Calculated properties

| Compound | Symmetry | Method | Result |
|---|---|---|---|
| Cu2ZrAl | P63/mmc, hexagonal | r²SCAN | calculated electronic band gap 0.0 eV |
| La2AgAu3Zn4 | P-4m2, tetragonal | r²SCAN | volume per atom 21 Å^3/atom |
| LaPd6Au | P4/mmm, tetragonal | r²SCAN | average interband contribution to Im(ε) in the 800–2500 nm range 27 |
| Ba3YIn4 | P4/mmm, tetragonal | r²SCAN | barium 5p occupation number per atom 5.9; centroid of the occupied Ba 5p PDOS (E_F = 0) -14.07 eV; yttrium 4d occupation number per atom 2.0; centroid of the occupied Y 4d PDOS (E_F = 0) -1.89 eV; indium 5s occupation number per atom 1.5; centroid of the occupied In 5s PDOS (E_F = 0) -5.11 eV |
| BaSrAl4O8 | P-31m | r²SCAN | enthalpy of formation -3.3 eV/atom |
| C14H14Cl2N4O4 | P21/c, monoclinic | r2SCAN+rVV10 | average electron effective mass 4.20 m0 |
| TaZn8 | I4/mmm, tetragonal | r²SCAN | tantalum 5d occupation number per atom 5.1; centroid of the occupied Ta 5d PDOS (E_F = 0) -2.26 eV; zinc 3d occupation number per atom 10; centroid of the occupied Zn 3d PDOS (E_F = 0) -7.91 eV |
| K2Ag2PuTe4 | C2/m, monoclinic | r2SCAN+rVV10 | energy above the convex hull 0.0 meV atom⁻¹; cohesive energy (E_coh) 3.37 eV/atom; theoretical density 6.16 g/cm3; formation energy with SOC -0.934 eV/atom |
| Mo3IrB3 | Cmcm | r²SCAN | shear modulus G 175 GPa; elastic modulus (E) 444 GPa; Poisson's ratio 0.27; theoretical density 11 g/cm3; bulk modulus B 324 GPa; universal anisotropy index (5G_V/G_R + K_V/K_R − 6) 0.22 |
| BaZnTiSe4 | P4/nbm | r2SCAN+rVV10 | energy above the convex hull 47 meV atom⁻¹; cohesive energy (E_coh) 4.26 eV/atom; theoretical density 4.62 g/cm3 |
| Ti3CoIr2GaAl2 | Amm2, orthorhombic | r²SCAN | unsigned quadrupole coupling constant (QCC) of Ga 22.7 MHz; highest pure quadrupole resonance frequency of gallium 11.4 MHz; V_zz at the Al nucleus 1.54 ×10²¹ V/m²; EFG asymmetry parameter η at the Al site 0.24; unsigned quadrupole coupling constant (QCC) of Al 5.46 MHz; highest pure quadrupole resonance frequency of aluminum 1.62 MHz |
| SnBiAsS | Pmm2, orthorhombic | r2SCAN+rVV10 | volume per atom 26 Å^3/atom |
| ZrTi5 | P-62m, hexagonal | r²SCAN | shortest Ti–Ti bond length 2.89 Å; first-neighbor distance r(Zr–Ti) 2.99 Å |
| NaSr2LaS4 | P2/m | r2SCAN+rVV10 | volume per atom 26 Å^3/atom |
| Ti8CoAl2 | Immm, orthorhombic | r²SCAN | average Bader charge of Ti 0.66 e; average Bader charge of Co -2.37 e; average Bader charge of Al -1.46 e |
| Ca4PdZn | P4/mmm, tetragonal | r²SCAN | unsigned quadrupole coupling constant (QCC) of Zn 2.10 MHz; highest pure quadrupole resonance frequency of zinc 0.630 MHz |